Calculated properties

- surface obtained by adding 1.2 O atoms per nm² to bare Al(111), recoil ejection of Al from the surface, Al given 5.224 eV along the outward surface normal, 9 Al-Al and 1 Al-O bonds to the rest of the surface, Δz = 0.76 Å below the highest atom, 0.83 nm² cell, 0 K, single run: r²SCAN molecular dynamics normal component of the Al kinetic energy after 75.3 fs 1.22 eV, normal component of the Al kinetic energy after 93.3 fs 0.74 eV, normal component of the Al kinetic energy after 120.3 fs 0.43 eV, normal component of the Al kinetic energy after 150.3 fs 0.29 eV